HgPd₅Sb (No. 123)
functional: r2SCAN meta-GGA
energy of formation: -0.32 eV per atom

BaCdSb2 (Pnma)
functional: r²SCAN+rVV10
energy of formation: -0.78 eV per atom

Zr₂Ge (No. 189)
functional: r2SCAN meta-GGA
energy of formation: -0.78 eV per atom

Ir₂Bi₅O₁₂ (No. 12)
functional: r²SCAN+rVV10
energy of formation: -1.18 eV per atom